amorphous InGaZnO4 (cooled at 270 K/ps), H atom (neighbours Ga at 1.58 Å (which has 4 O), Ga at 2.15 Å (4 O), In at 2.24 Å (5 O); nearest O at 2.38 and 2.39 Å) at interstitial H (charge -1; as H on metal; nearest metals Ga at 1.6 Å, Ga at 2.2 Å, In at 2.2 Å, Ga at 2.8 Å and Zn at 3.0 Å); LAK on r2SCAN geometries (remark: such values missed their lab check, which had only other elements; a learned potential made the glass; usually not the lowest form at this charge); quadrupole coupling C_Q of ²H 0.072 MHz; field-gradient asymmetry η 0.35